Simulation summary

Formula  Symmetry  System  Method  Magnetic moment [μB per atom]
trigonal Sr2ScFe3O9  P-3m1  on the lattice of Sr2LaFe3O9  TM  0.7
rhombohedral Mn2Fe3Pt3  R3m  at 9 GPa  r2SCAN  0.0
tetragonal Fe4CoPd2Ni  I4/mmm  -1.2% biaxial strain in the (001) plane  r2SCAN  1.9
rhombohedral SrFeBi2O6  R3  spins 120° spiral  PBEsol  0.0